PBEsol run on BaSr2Cu (R3m), point defect Hf_Sr (site 1 of 2), 1/14 substitution finished: substitution energy = 1.46 eV
r²SCAN run on VMoIr10 (Imm2) finished: density of states within about 0.4 eV of the Fermi level = 0.819 states/eV per atom, energy of mixing from MoIr5 and VIr5 in the P-62m structure = 0.039 meV/atom